DFT results

amorphous In-Ga-Zn oxide (In:Ga:Zn = 1:2:1) was studied in r2SCAN meta-GGA (remark: a learned potential made the glass), where its fraction of 3-fold coordinated Zn atoms equals 1 %, its fraction of 4-fold coordinated Zn atoms equals 74 %, its fraction of 5-fold coordinated Zn atoms equals 24 % and its fraction of 6-fold coordinated Zn atoms equals 1 %. amorphous In-Zn oxide (In:Zn = 1:5) was studied in r2SCAN meta-GGA (remark: a learned potential made the glass), where its fraction of 3-fold coordinated Zn atoms equals 2 %, its fraction of 4-fold coordinated Zn atoms equals 85 % and its fraction of 5-fold coordinated Zn atoms equals 13 %. Within r2SCAN meta-GGA, 1:1:1 amorphous In-Al-Zn oxide (In:Al:Zn atomic ratio) (remark: a learned potential made the glass; not checked against measurements) is found to have a fraction of 3-fold coordinated Zn atoms of 4 %, a fraction of 4-fold coordinated Zn atoms of 78 % and a fraction of 5-fold coordinated Zn atoms of 18 %. 2:1:1 amorphous In-Ga-Zn oxide (In:Ga:Zn atomic ratio) was studied in r2SCAN meta-GGA (remark: a learned potential made the glass), where its fraction of 3-fold coordinated Zn atoms equals 3 %, its fraction of 4-fold coordinated Zn atoms equals 76 %, its fraction of 5-fold coordinated Zn atoms equals 18 % and its fraction of 6-fold coordinated Zn atoms equals 2 %.